crystal; symmetry; system; theory; transition-state antimony magnetic moment [Bohr magnetons]; defect relaxation volume in the saddle-point configuration [Å3]; minimum Sb-Ti distance at the transition state [Å]; minimum Sb-Al distance at the transition state [Å]
Ti2AlC; P63/mmc; Sb migration by the vacancy mechanism, on Al's site, paired with a vacancy of Al; DFT (r2SCAN); 0.03; 4.4; 2.87; 2.98